{"compound": "(10-10)-oriented trigonal ordered Mg0.8Cd0.2Te surface", "space_group": "P3m1, no. 156", "method": "r2SCAN+rVV10", "surface energy σ [J m-2]": 0.4}
{"compound": "α-Ba2ZrF8", "method": "r2SCAN", "mean atomic volume [Å3/atom]": 15}
{"compound": "monoclinic Gd2GeO5", "space_group": "P21/c, no. 14", "method": "HSE06", "calculated smallest valence-to-conduction band separation at the same k-point [eV]": 5.63, "calculated band-gap energy (incl. SOC) [eV]": 5.62}
{"compound": "MgZr(BO3)2", "space_group": "R-3", "method": "r2SCAN", "crystal density [g/cm³]": 3.91, "E_compound − E_competing phases [meV atom⁻¹]": 16, "cohesive energy Ec [eV/atom]": 6.72}